First-principles data

Compound & Symmetry & System & Method & Remark & Result \\
\hline
YSnF$_{7}$ (yttrium tin fluoride) & P2$_{1}$, #4 & (001) surface plane, F-terminated, with 2 F beneath & r²SCAN & - & change in distance of the outermost F atoms from the slab midplane on relaxation 0.07 angstrom \\
Zr$_{3}$O$_{3}$N$_{2}$ & Cm, #8 & $\mathrm{Vac_{O}}$, 2a position with (x, y, z) = (0.9, 0, 0.55) & r²SCAN with HSE06 band edges & further charges may be stable & number of unpaired electrons in the +2 charge state 0.00; number of unpaired electrons in the +1 charge state 1; number of unpaired electrons in the 0 charge state 0.00 \\
SrGaTaO$_{5}$ (strontium gallium tantalum oxide) & C2/c, #15 & $\mathrm{Si_{Ga}}$ & r²SCAN with HSE06 band edges & further charges may be stable & 300 K emission peak width (FWHM) for capture of a VBM hole by the 0 charge state 0.66 eV \\
monoclinic Cu$_{2}$SiS$_{3}$ & - & (010) surface plane, S-terminated, with CuSiS beneath, from the bulk band edges & r²SCAN & - & electron affinity χ 3.74 eV \\